* Si: silicon with 1 C and 2 H added, structure fe4f3f: PBEsol energy from the start -0.38 eV
* WS2: monolayer WS2 with 1 O and 2 H added, and 2 W removed, structure 5c424e: PBEsol energy from the start 0.25 eV
* GaN: GaN with 2 N added, in charge state +1, structure c8b57a: PBEsol energy from the start 0.10 eV
* HfO2: monoclinic HfO2 with 1 Ti and 2 H added, and 1 Hf removed, structure a39b1f: PBEsol energy from the start -0.03 eV
* SiC: 4H-SiC with 2 Al and 1 C added, and 3 Si removed, in charge state −2, structure 6a46aa: DFT-r2SCAN energy from the start -0.04 eV
* Al2O3: α-Al2O3 with 1 Mg and 2 H added, and 1 Al removed, in charge state +1, structure c3e063: PBEsol energy from the start -1.01 eV
* Cu: the Cu(100) surface with 1 O and 1 H added, structure deb521: DFT-r2SCAN energy from the start -0.29 eV
* SiO2: α-quartz with 1 C, 1 Na and 1 O added, in charge state +1, structure 00f8c6: PBEsol energy from the start -0.12 eV